{"compound": "Pt12In3Sn", "space_group": "P4/mmm, tetragonal", "method": "r2SCAN", "interband ε2 (0.5 eV)": 22, "interband ε2 (0.75 eV)": 28, "interband ε2 (1 eV)": 31, "interband ε2 (1.25 eV)": 27, "interband ε2 (1.5 eV)": 37, "interband ε2 (2 eV)": 42}
{"compound": "Sc2IrPt", "space_group": "Fm-3m, cubic", "method": "r2SCAN", "interband ε2 (3 eV)": 5.9, "interband ε2 (5 eV)": 16}
{"compound": "YNi3AuB", "space_group": "P6/mmm, hexagonal", "method": "r2SCAN", "interband ε2 (0.5 eV)": 48, "interband ε2 (0.75 eV)": 53, "interband ε2 (1 eV)": 47, "interband ε2 (1.25 eV)": 30, "interband ε2 (1.5 eV)": 22, "interband ε2 (2 eV)": 17}
{"compound": "Sc2Ni2Sn", "space_group": "Immm, orthorhombic", "method": "r2SCAN", "interband ε2 (3 eV)": 13, "interband ε2 (5 eV)": 8.3}